Simulation summary

PW6B95-D3(BJ)//ωB97X-D3(BJ) gives the gas-phase protolysis MoOCl4 + CH3CH(CH3)OH → MoO(CH3CH(CH3)O)Cl3 + HCl (remark: the same calculation in ωB97M-V missed its lab check on activation energies) an activation enthalpy at 298 K (from separated reactants, singlet path) of -2.9 kJ/mol.
RPBE//rev-vdW-DF2 predicts that the reaction Rh(acac)2* → Rh(acac)* + acac* on Rh(111) (acac: acetylacetonate) (remark: DFT didn't follow the whole path) has an activation barrier from the adsorbed reactant of 0.79 eV.
LC-ωPBE-D3(BJ)/SMD//B3LYP-D4 gives the aqueous cleavage of the Si-C bond of Si(OH)3-CH=CH2 (a cluster model of a low-k film, as made or after a plasma) by F⁻ (microsolvated by 3 extra waters, 1 mol/L etchant, associative route) (remark: this method missed its lab check; the change with temperature is unreliable) a log10 of the Eyring rate per bond in s⁻¹ (80 °C, 1 mol/L of etchant) of -12.2.
r2SCAN+rVV10 predicts that the band of the torsion of OH bonded to Si (mixed with the motion of the slab's own bonds; rock of CH3 bonded to Si; the lower in wavenumber of 2 such; one mode per cell) at the reacting site after the step O-H* + SiMe2(NMe2)2 → O-SiMe(NMe2)2* + CH4 on amorphous SiO2 with 4.1 OH per nm² (1.5 nm² cell) (remark: one small patch, and a learned potential made the glass; the product may have lower forms; less sure, as it couples to atoms that were held) has a share of the named motion in the band of 32 %.